At the RPBE level, the (010) facet of Y₃Rh₂Si₃ (space group Cmcm) shows a CO adsorption energy (RPBE) of -1.335 eV. According to RPBE, Hf₂Ge (space group I4/mcm) (remark: −2.78 eV on another face) has a CO adsorption energy (RPBE) of -1.955 eV. At the RPBE level, the (0001) facet of TlBi₂Se₄ (space group R3̄m) shows a CO adsorption energy (RPBE) of -0.01 eV. At the RPBE level, HfZr (space group P6̄m2) (remark: −3.18 eV on another face) shows a CO adsorption energy (RPBE) of -2.851 eV. According to RPBE, the (001) facet of Zr₅N₄ (space group I4/m) has a CO adsorption energy (RPBE) of -2.857 eV. At the RPBE level, the (001) facet of Eu₃Ti₂O₅ (space group Immm) shows a CO adsorption energy (RPBE) of -0.51 eV. At the RPBE level, the (10-14) surface of DyPtAs (space group P63/mmc) shows a CO adsorption energy (RPBE) of -1.39 eV. According to RPBE, the (221) facet of Mo₂RhB₂ (space group Pnnm) (slab: large) has a CO adsorption energy (RPBE) of -1.62 eV. According to RPBE, the (100) surface of Ti3Mo3B4 (space group Amm2) has a CO adsorption energy (RPBE) of -3.01 eV. At the RPBE level, LaMg₄Pd₂ (space group P4₂/mnm) (remark: −0.79 eV on another face) shows a CO adsorption energy (RPBE) of -1.287 eV. At the RPBE level, the (103̄) facet of YTa₃N₆ (space group P2₁/m) (slab: large) shows a CO adsorption energy (RPBE) of -0.33 eV. According to RPBE, the (001) facet of HfGeSe (space group P4/nmm) has a CO adsorption energy (RPBE) of -0.206 eV. At the RPBE level, the (130) facet of NbV₂P (space group Cmcm) shows a CO adsorption energy (RPBE) of -2.70 eV. At the RPBE level, the (20-25) surface of La2Pt3Si (space group R-3m) (slab: large) shows a CO adsorption energy (RPBE) of -1.701 eV. According to RPBE, the (001) surface of LaP5 (space group P21/m) has a CO adsorption energy (RPBE) of -0.35 eV. According to RPBE, the (10-1) surface of Sr2PtGe (space group P21/m) has a CO adsorption energy (RPBE) of -1.38 eV.